Calculations on the reaction B-C + NH3 → B-NH2 + H-C of one molecule with one B-C bond in non-crystalline SiBCN with 8 atom % H (represented by Si28B24N54C8H10) (at one 1.62 Å bond picked as typical, with the attacked B bonded to 2 N and 1 C, and the leaving C to 3 B and 1 Si at angles of 104°, 113° and 133° to the bond, in the product) with r2SCAN+rVV10 (remark: the glass is a bond-switching model) yield a leaving-group distance d(B–C_lg) at the attacked B of 2.76 Å, an interatomic distance from the attacked B center to the N of the reacting molecule of 1.43 Å, a separation between the incoming molecule's N and the transferred H of 3.13 Å and a distance d(C–H) between the leaving and transferred atoms of 1.09 Å.